Crystal & Space group & Case & Functional & Remark & Result \\
\hline
beryllium zinc telluride (BeZnTe2) & Pmc21 & (010) surface plane, 14.3 Å thick & HSE06 & - & average nearest-neighbour interatomic distance 2.494 Å; slab thickness between the outermost nuclei 12.22 Å; closest atom–atom distance 2.461 Å \\
calcium cobalt fluoride (CaCoF4) & I41/a & (101) surface plane, 9.4 Å thick & r2SCAN+rVV10 & - & largest local spin magnetic moment μ_spin 2.668 μ_B \\
magnesium ruthenium oxide (MgRuO4) & - & film with its surfaces parallel to the (001) planes, slab thickness of about 10 Å, surface indexed in the ordered cell & PBEsol & doubtful: the cells may be in different spin or electronic states, so their differences needn't come from the stated change & electronic density of states near the Fermi level (within about 0.2 eV) 0.682 states/eV per atom \\
intermetallic ZrPt4Pd & Cmcm & - & EAM (force field) & - & wavenumber of the lowest-lying optical phonon at the Brillouin zone centre (negative if imaginary) 48.22 1/cm \\